Within r2SCAN+rVV10, ordered Cs0.375Rb0.5Na0.125I (space group R-3m, #166) is found to have an EFG V_zz (Cs) of 2.23 ×10²¹ V/m², a Cs quadrupolar asymmetry parameter η_Q of 0.62, a magnitude of the Cs quadrupole coupling constant of 0.185 MHz, a frequency of the uppermost Cs NQR line of 0.038 MHz, an EFG V_zz (Na) of -0.072 ×10²¹ V/m² and a Na quadrupolar asymmetry parameter η_Q of 0.01.